{"formula": "Ba2Sr3Ca4", "sg": "C2/m", "xc": "DFT (PBEsol)", "heat of formation [eV per atom]": 0.02}
{"formula": "Ag4AsCu2PSe8", "sg": "C2, No. 5", "xc": "PET-OMat-S+D3(BJ) (machine-learned potential)", "heat of formation [eV per atom]": -0.04}
{"formula": "La5Ir2Zn5", "sg": "C2/m", "xc": "MS-PBEl", "remark": "doubtful: it includes the strain energy of another functional's geometry", "heat of formation [eV per atom]": -0.42}
{"formula": "ZrMnIn3", "sg": "P2/m", "xc": "PET-OMat-S (machine-learned potential)", "remark": "not the ground state", "heat of formation [eV per atom]": -0.05}
{"formula": "IrNi3Sc2", "sg": "R-3m, No. 166", "xc": "DFT (PBEsol)", "heat of formation [eV per atom]": -0.64}
{"formula": "Mg4Se4SnTe", "sg": "Cm, No. 8", "xc": "DFT (PBEsol)", "heat of formation [eV per atom]": -0.90}
{"formula": "Ge2Ni2Zr", "sg": "P4/nmm, No. 129", "xc": "DFT (PBEsol)", "heat of formation [eV per atom]": -0.63}
{"formula": "Zr3VNi8Ga4", "sg": "Pm-3m", "xc": "DFT (PBEsol)", "heat of formation [eV per atom]": -0.53}